[SOGGA] HoSCl (Pmmn): net magnetic moment μ = 1.33 Bohr magnetons per atom
[HSE] ScTiCu (P-62m): net magnetic moment μ = 0.42 Bohr magnetons per atom
[HSE] Ba3Mn2S6 (I4/mmm), alternating spin-up and spin-down (110) planes: net magnetic moment μ = 0.02 Bohr magnetons per atom
[r²SCAN] Zr5PtFe4 (P4/mmm), alternating spin-up and spin-down (110) planes: net magnetic moment μ = 0.00 Bohr magnetons per atom
[HSE] Ta2VO6 (P4_2/mnm), (100)-plane biaxial strain: +2% (remark: not the ground state): net magnetic moment μ = 0.33 Bohr magnetons per atom
[mBEEF] Pt5Ni4 (C2/m): net magnetic moment μ = 0.58 Bohr magnetons per atom
[HSE] CrV2CN2 (Fmmm), (001)-plane biaxial strain: -1%: net magnetic moment μ = 0.16 Bohr magnetons per atom
[HISS] Fe3Pt12Al (P4/mmm), ε_biax = +2.25% in the (001) plane, all other strains zero: net magnetic moment μ = 0.49 Bohr magnetons per atom